Computed values

Fe2Cu2Al3 [Cmmm] was studied in r²SCAN, where its states at the Fermi level per eV per atom of its element (Fe 3d) equals 0.49, its states at the Fermi level per eV per atom of its element (Cu 3d) equals 0.059 and its states at the Fermi level per eV per atom of its element (Al 3p) equals 0.17.
Within r²SCAN, Na₃Li₂RuO₆ [C2/m, no. 12] is found to have a states at the Fermi level per eV per atom of its element (Ru 4d) of 1.40 and a states at the Fermi level per eV per atom of its element (O 2p) of 0.35.
Within r2SCAN+rVV10, La₅P₄F [I4, no. 79] is found to have a states at the Fermi level per eV per atom of its element (La 5d) of 0.51, a states at the Fermi level per eV per atom of its element (La 4f) of 0.071, a states at the Fermi level per eV per atom of its element (P 3p) of 0.066 and a states at the Fermi level per eV per atom of its element (F 2p) of 0.022.
Within r²SCAN, Nb₄Ga₂CN [P3̄m1, no. 164] is found to have a states at the Fermi level per eV per atom of its element (Nb 4d) of 0.57, a states at the Fermi level per eV per atom of its element (Ga 4s) of 0.006, a states at the Fermi level per eV per atom of its element (Ga 4p) of 0.062, a states at the Fermi level per eV per atom of its element (C 2p) of 0.063 and a states at the Fermi level per eV per atom of its element (N 2p) of 0.085.
LaBi₂ [Cmmm, no. 65] was studied in r2SCAN+rVV10, where its states at the Fermi level per eV per atom of its element (La 5d) equals 0.35, its states at the Fermi level per eV per atom of its element (La 4f) equals 0.12, its states at the Fermi level per eV per atom of its element (Bi 6s) equals 0.027 and its states at the Fermi level per eV per atom of its element (Bi 6p) equals 0.37.
TiMo₃Fe₈ [P3m1, no. 156] was studied in r²SCAN, where its states at the Fermi level per eV per atom of its element (Ti 3d) equals 0.77, its states at the Fermi level per eV per atom of its element (Mo 4d) equals 0.97 and its states at the Fermi level per eV per atom of its element (Fe 3d) equals 0.50.
Within r²SCAN, Ta₄InC₂As [P6̄m2, no. 187] is found to have a states at the Fermi level per eV per atom of its element (Ta 5d) of 0.63, a states at the Fermi level per eV per atom of its element (In 5s) of 0.026, a states at the Fermi level per eV per atom of its element (In 5p) of 0.16, a states at the Fermi level per eV per atom of its element (C 2p) of 0.076, a states at the Fermi level per eV per atom of its element (As 4s) of 0.022 and a states at the Fermi level per eV per atom of its element (As 4p) of 0.12.
Within r²SCAN, Pt₃GeSi₂ [P2₁/m, no. 11] is found to have a states at the Fermi level per eV per atom of its element (Pt 5d) of 0.18, a states at the Fermi level per eV per atom of its element (Ge 4s) of 0.047, a states at the Fermi level per eV per atom of its element (Ge 4p) of 0.29 and a states at the Fermi level per eV per atom of its element (Si 3p) of 0.19.